{"formula": "beta-Ga2O3", "sg": "C2/m", "case": "Mg on Ga's site next to N on O's site, charge +3, spin 1/2, on the O site with 3 Ga at a mean 1.91 Å and the Ga site with 6 O at a mean 2.00 Å, about C1 symmetry", "xc": "r²SCAN on HSE06 geometries", "net unpaired spin on all gallium atoms combined [electrons]": 0.03, "net unpaired spin on all magnesium atoms combined [electrons]": 0.01, "net unpaired spin on all nitrogen atoms combined [electrons]": 0.62, "net unpaired spin on all oxygen atoms combined [electrons]": 0.34}
{"formula": "InGaZnO4", "sg": "#10", "case": "vacant In site complexed with a N-for-O substitution (Vac(In)–N(O)), Ga and Zn ordered in rows, charge -1, spin 1/2, on the In site with 6 O at a mean 2.19 Å and the O site with 1 Ga and 3 In at a mean 2.15 Å, about C1 symmetry", "xc": "r²SCAN on HSE06 geometries", "remark": "this charge is never the stable one", "net unpaired spin on all gallium atoms combined [electrons]": 0.00, "net unpaired spin on all indium atoms combined [electrons]": 0.01, "net unpaired spin on all nitrogen atoms combined [electrons]": 0.69, "net unpaired spin on all oxygen atoms combined [electrons]": 0.30, "net unpaired spin on all zinc atoms combined [electrons]": 0.00}